initially bare Si(100), with buckled dimers (p(2×2)), then modified (added HBr: 0.8 per nm²), recoil ejection of SiH from the surface, kick along the outward normal to the group SiH as a whole, which has 3 Si-Si bonds to the surface and whose Si lies 2.02 Å below the highest atom, 1.18 nm² cell at 0 K, one trajectory after a recoil of 8.174 eV
functional: r2SCAN molecular dynamics
gain in potential energy (at 100.93 fs): 6.82 eV
gain in potential energy (at 127.48 fs): 6.67 eV
gain in potential energy (at 161.19 fs): 6.58 eV
gain in potential energy (at 198.42 fs): 7.00 eV
gain in potential energy (at 260.73 fs): 6.84 eV